First-principles data

3C-SiC, C-B pair (C_Si–B_Si), 3C polytype, charge 0, spin 1/2, about Cs symmetry, nucleus: C with 1 B at 1.64 Å and 3 Si at 1.90 to 1.91 Å, 3.18 Å from the atom with the most spin, mean of 2 alike by r2SCAN on HSE06 geometries -> net spin on the atom (in its Voronoi cell) 0.026 electrons
monoclinic HfO2 [P21/c], Ca on Hf's site next to Ti on Hf's site, charge -1, spin 1/2, about C1 symmetry, nucleus: Hf with 7 O at 1.98 to 2.30 Å, 2.18 Å from the atom with the most spin by PBEsol on HSE06 geometries (remark: this charge is never the stable one) -> net spin on the atom (in its Voronoi cell) -0.010 electrons
hafnon (HfSiO₄), P-P pair (P_Si–P_Si), charge +1, spin 1/2, about C1 symmetry, nucleus: Si with 4 O at 1.62 to 1.63 Å, 5.51 Å from the atom with the most spin by hybrid DFT (HSE06) (remark: this charge is never the stable one) -> net spin on the atom (in its Voronoi cell) 0.001 electrons
alpha-Al₂O₃, Cu-La pair (Cuᵢ–La_Al), charge 0, spin 1/2, about C1 symmetry, nucleus: Cu with 3 O at 1.95 to 2.00 Å and 1 Al at 2.17 Å, part of the defect and with the most spin by r2SCAN on HSE06 geometries (remark: this charge is never the stable one) -> net spin on the atom (in its Voronoi cell) 0.274 electrons
rutile SnO2 [P42/mnm], Ag on Sn's site, charge -1, spin 1, about D2h symmetry, nucleus: Ag with 6 O at 2.12 to 2.14 Å, part of the defect and with the most spin by PBEsol on HSE06 geometries -> net spin on the atom (in its Voronoi cell) 0.776 electrons